Calculated properties

Cs3GdO3 (space group C2/m) / r²SCAN+rVV10 / cell volume per atom 26.5 Å3/atom
orthorhombic Bi6Pd5 (space group Immm, No. 71) / DFT-r2SCAN / imaginary part of the interband dielectric function at 3 eV 13 / imaginary part of the interband dielectric function at 5 eV 8.8